Q: What does DFT (LDA) give for trigonal Y₃Cu₂Au (space group P3̄m1)?
A: The density of states within about 0.4 eV of the Fermi level is 0.697 states/eV per atom.